DFT results

Q: What does rev-vdW-DF2 give for CH3N(C)CH2 adsorbed on the Ir(111) surface?
A: The minimum bond length from adsorbed-species carbon to surface iridium is 1.96 angstrom, the minimum bond length from adsorbed-species nitrogen to surface iridium is 2.19 angstrom, the length of the longest C-N bond within the adsorbed species is 1.50 angstrom and the C–H bond length in the adsorbate is 1.10 angstrom.